Simulation summary

r2SCAN gives CoRh2 in Pnma a ρ_calc of 11.25 g/cm3, an energy relative to competing phases of 53 meV/atom, an E_coh of 5.17 eV per atom and a DOS at the Fermi level of 1.11 per eV per atom.

r2SCAN+rVV10 predicts that a NaPd2Pb(1 1 1) slab in Fm-3m has a workfunction of 2.65 eV.

r2SCAN predicts that ScB3O6 in R3 has a magnetic moment per atom of 0.00 Bohr magnetons per atom.

r2SCAN+rVV10 gives Cu3AlAs2 in Cm (no spin) a ρ_calc of 6.00 g/cm3, an E_coh of 3.89 eV per atom and a DOS at the Fermi level of 0.168 per eV per atom.

r2SCAN+U predicts that Ca4Cu3TiO9 in Ima2 has a maximum local moment m_max of 0.57 Bohr magnetons, a saturation magnetisation μ_0M_s of 0.00 T and a min(E_non-FM) − EFM of -161 meV per magnetic atom.

r2SCAN gives Au2HfO5 in P21/c a ρ_calc of 10.61 g/cm3, an energy relative to competing phases of 35 meV/atom and an E_coh of 4.91 eV per atom.

r2SCAN gives ZrMo2N4 in Pca21 (no spin) a calculated band-gap energy of 0.09 eV.

r2SCAN+rVV10 gives ordered IrAs0.5P1.5 in P21 an enthalpy of formation of -0.76 eV per atom.

r2SCAN+U gives Fe3InGaO6 in P1 an enthalpy of formation of -1.69 eV per atom.

r2SCAN+U+rVV10 gives PtTiSF6 in P-1 an enthalpy of formation of -2.51 eV per atom.

r2SCAN+rVV10 predicts that Fr6Te2S in P-62m has an enthalpy of formation of -1.18 eV per atom.

r2SCAN+U+rVV10 predicts that LiMnSBr in Pmn21 has an E(lowest collinear) − E(spin spiral) of 4.8 meV per magnetic atom, a spin-spiral rotation angle per unit length of 329 ° per nm, a spin-spiral period of 11 Å and a spin-spiral turn angle between the closest neighbors that turn, measured from collinear alignment of 66 deg.

AFQMC on cohesion (against r2SCAN) predicts that Y2Zr2O7 in P1 has an auxiliary-field quantum Monte Carlo correction to the cohesive energy of 0.08 eV per atom.

r2SCAN gives a TiMnH(1 0 3) slab in P4/mmm a workfunction of 3.73 eV.

r2SCAN predicts that Ge2O(BO3)2 in Cm has a modulus of elasticity in shear of 11 GPa and a Young's modulus of 25 GPa.

r2SCAN predicts that Sr3RuO5 in Pnma has a ρ_calc of 5.25 g/cm3, an energy relative to competing phases of 120 meV/atom and an E_coh of 5.25 eV per atom.

r2SCAN gives a Ti4Co3Pd9(01-11) slab in P-3m1 a surface energy per unit area of 2.01 J/m².

HSE06 predicts that Mg2BiI in I-42d has a calculated band-gap energy of 1.55 eV.

HSE06 predicts that Li3Nb3Mo4B20 in Immm has a calculated band-gap energy of 0.00 eV.

PBEsol predicts that hexagonal ReB2 in P63/mmc has a magnetic moment per atom of 0.00 Bohr magnetons per atom.

r2SCAN+U predicts that Ni2MnO2(BO3) in P21/m has a V/N of 9.4 A^3/atom.

r2SCAN predicts that ZrTi2C in R-3m has a V/N of 15.7 A^3/atom.

HSE06 predicts that Cu3ZnBeO5 in P42mc has a calculated band-gap energy of 2.79 eV.

r2SCAN+rVV10 predicts that Mg2VSe4F in C2/m has a calculated direct gap Eg^dir of 0.50 eV.